{"compound": "Pb2RuBiO6", "space_group": "Fm-3m", "method": "MACE-MPA-0 (machine-learned potential)", "volume [Å³/atom]": 15.2}